DFT results

compound & space group & case & theory & work function [eV] \\
\hline
NiCo3Fe3 & I4mm, no. 107 & (110)-oriented surface, 5.2 Å thin film & r2SCAN & 4.43 \\